We ran r2SCAN+rVV10 on Eu2(SO4)F2 [C2/c, no. 15] (remark: the magnetic order is undecided) and found that its site magnetic moment (max.) is 6.75 μB, its saturation magnetization is 1.34 T and its E(lowest non-FM order) − E(FM) is 0.0 meV per magnetic atom.
We ran r2SCAN+rVV10 on Co2(AsO4)F [I4_1/amd, no. 141] and found that its V/N is 12.1 Å³ per atom.
When K5Th2F13 [Amm2, no. 38] is calculated with an optimally tuned hybrid (PBE-based, with a spin-orbit correction), the calculated smallest vertical gap minus fundamental gap at the optimally tuned hybrid level is 0.00 eV.
When Ir3Pd2Si3 [Pbam] is calculated with GGA-PBE, the E_form is -0.49 eV per atom.
When Gd5CuBi3 [P6_3/mcm, no. 193] is calculated with r2SCAN+rVV10, the E_form is -0.84 eV per atom.
When cubic perovskite CsSnCl3 is calculated with r2SCAN meta-GGA, the crystal density is 3.45 g/cm3, the ΔE vs. competing phases is 27 meV per atom and the E_coh is 3.20 eV per atom. As measured, CsSnCl3 (monoclinic, P21/c) has a density of 3.46 g/cm³ (single crystal, X-ray density).
We ran r2SCAN meta-GGA on Mg4Ir5Ga3 [I-4m2, no. 119] and found that its net spin moment is 0.00 Bohr magnetons per atom.
We ran r2SCAN+rVV10 on Zr3N3IF3 [P-1] and found that its V/N is 17.8 Å³ per atom.
When LaLuAl2O6 [R32, no. 155] is calculated with r2SCAN meta-GGA, the crystal density is 7.37 g/cm3, the ΔE vs. competing phases is 62 meV per atom and the E_coh is 6.80 eV per atom.
We ran r2SCAN+U on K2Ti4F13 [I4mm, no. 107] and found that its V/N is 13.9 Å³ per atom.
When RbY2AsS2 [P-3m1] is calculated with HSE06 hybrid DFT, the calculated min. direct gap is 2.33 eV.
We ran r2SCAN+rVV10 on Cs2MgSnTe4 [I-42m, no. 121] and found that its crystal density is 4.93 g/cm3 and its E_coh is 3.06 eV per atom.